Simulation summary

[HSE12] In2STe2 (#44), (100) facet, 6.5 Å film (remark: doubtful: it includes the strain energy of another functional's geometry): surface formation energy = 0.33 J/m2
[r2SCAN+rVV10] Cr2CuAgSbS6 (C2): magnetization M = 0.45 Bohr magnetons per atom
[PBEsol] MgMnAu2 (#123), (110) facet, 6.8 Å film: magnetization M = 1.07 Bohr magnetons per atom
[r2SCAN] LaIn3Bi2 (#15): closest atom–atom distance = 3.130 angstrom
[HSEsol] Mo2ZnO4 (P-1), neutral Zn vacancy, 42-atom cell: DOS within ~0.4 eV of E_F = 0.129 states/eV per atom
[r2SCAN] TiRh4Zn2Al (#123), neutral Al-on-Rh antisite, 32-atom cell: DOS within ~0.4 eV of E_F = 0.273 states/eV per atom
[vdW-DF3-opt1] Pd3Ag4 (#71), (100) facet, 7.0 Å film: DOS within ~0.2 eV of E_F = 0.477 states/eV per atom
[MACE-MPA-0 (machine-learned potential)] RbCuC2 (#131), neutral Cu vacancy, 32-atom cell, from the pure elements: defect formation energy = 2.11 eV
[HSEsol] CoAuSn6 (#148), (10-10) facet, 9.1 Å film (remark: doubtful: it includes the strain energy of another functional's geometry): surface formation energy = 0.56 J/m2
[mTASK] Ca3LaPd4 (#123): DOS within ~0.4 eV of E_F = 0.283 states/eV per atom
[PET-OMat-S+D3(BJ) (machine-learned potential)] PbBrI (P-62m): second-order elastic constant C44 = 20.80 GPa, ν_VRH = 0.385
[LDA] SnTiNb2S8 (#5), isolated sheet, 1 layer: E_vac − E_F = 5.63 eV
[HSE06] CrSb3Se6S2 (#12): magnetization M = 0.22 Bohr magnetons per atom
[r2SCAN] MgNiO3 (#148) (remark: doubtful): electron effective mass = 4.27 m0
[PET-OMat-S (machine-learned potential)] ordered Cs0.25Rb0.75Au (#166) (remark: without LO-TO splitting): highest optical phonon frequency at Γ = 70 1/cm
[PBEsol] Ti4C2SbP (#187), neutral Sb-on-P antisite, 32-atom cell: DOS within ~0.4 eV of E_F = 0.501 states/eV per atom
[optB86b-vdW] Hf2WIrO8 (Cmmm), neutral B interstitial, 24-atom cell (remark: doubtful): total spin moment per cell = 0.089 Bohr magnetons, maximum local spin moment = 0.032 Bohr magnetons
[Hartree-Fock] monoclinic AlNbO4 (#12), Ta dopant on an Al site, 1 in 6: calculated energy separation between the highest filled and lowest empty states = 10.07 eV
[PBEsol] Ca2Pt3PdAl4 (P-4m2), Au substituting for Pt (4-fold site), 1 in 12: DOS within ~0.4 eV of E_F = 0.504 states/eV per atom
[r2SCAN+D3(BJ)-ATM] Ti2Si (#140), C dopant on a Si site, 1 in 8: DOS within ~0.4 eV of E_F = 0.564 states/eV per atom
[r2SCAN] K2TaSnO6 (#225), neutral interstitial O, 30-atom cell (remark: doubtful: the average over energy may be far from the value at the Fermi level itself, and can even change the other way): DOS within ~0.4 eV of E_F = 0.522 states/eV per atom
[PBEsol] CdHgS2 (Pna21), (100) surface, 7.2 Å film: VBM depth below vacuum = 5.73 eV
[HSE06+D3(BJ)] ordered Hf0.75Ti0.25Se2 (#164), Br dopant on a Se site (site 3 of 4), 1 in 24: calculated largest gap near E_F = 0.744 eV, calculated energy separation between the highest filled and lowest empty states = 0.000 eV
[PBEsol] Y2NBi (#129) (remark: without LO-TO splitting): highest optical phonon frequency at Γ = 504 1/cm
[r2SCAN+rVV10] Ta4CoAl (#124): E_form = -0.19 eV per atom
[r2SCAN] Sc2In3AlN6 (#25), C dopant on a N site (site 4 of 6), 1 in 12: cell length a = 3.188 angstrom, unit-cell edge length b = 4.539 angstrom, c = 9.664 angstrom, average distance from the impurity site to the 6 nearest atoms = 2.284 angstrom, relative change in volume per atom = 0.959 %
[DSH] Mg2GeSi2O8 (#12): calculated largest gap near E_F = 7.274 eV, calculated energy separation between the highest filled and lowest empty states = 7.274 eV
[rVV10] Zr3S3Se2Te (#156), P dopant on a Se site (site 2 of 2), 25% P: DOS within ~0.4 eV of E_F = 0.265 states/eV per atom
[PBEsol] ordered CrW0.5Mo0.5N2 (#156): bulk modulus B = 375 GPa
[mBEEF] Zr2Fe3Ge (P63/mmc), Si substituting for Ge, 1 in 6: DOS within ~0.4 eV of E_F = 0.506 states/eV per atom, spin polarisation of the electronic states near the Fermi level = -9.43 %, total spin moment per cell = 25.79 Bohr magnetons, maximum local spin moment = 2.203 Bohr magnetons
[SevenNet-l3i5 (machine-learned potential)] IrAgAuZn6 (#8): E_form = -0.19 eV per atom
[TM] ordered Hf0.75Ti0.25S0.75Se1.25 (#6), isolated sheet, 2 layers: electron affinity = 5.33 eV